interstitial H in amorphous In-Al-Zn oxide (In:Al:Zn = 3:1:2), mean over samples / DD-PBE0 + transition-state theory with r²SCAN prefactors (remark: a learned potential made the glass; the activation energy is too high, to judge by measurements on In-Ga-Zn oxides) / Arrhenius Ea of defect diffusivity D, charge +1, 100–400 °C: 1.27 eV
O vacancy in amorphous Ga–Zn–O with a cation ratio Ga:Zn of 1:5, 150-atom sample no. 7 / r²SCAN + transition-state theory (remark: a learned potential made the glass; not checked against measurements; corrected for the glass's own relaxation) / Arrhenius Ea of defect diffusivity D, charge +2, 100–400 °C: 1.49 eV / log10 of the diffusion pre-exponential factor D0 in cm²/s, charge state +2, 100 to 400 °C: -1.2